{"compound": "phosphorus substituting for silicon with added hydrogen close to the interface between HfO2 and Si(001)", "system": "at a depth of 0.4 Å in Si, measured from interface 1 between its upper (001) face and HfO2", "method": "HSE", "remark": "one site in one model; the passivant doesn't stay bonded at the defect; this method missed its lab check", "isotropic P-31 hyperfine parameter of the atom with the largest spin population, charge -1 [MHz]": 145.7}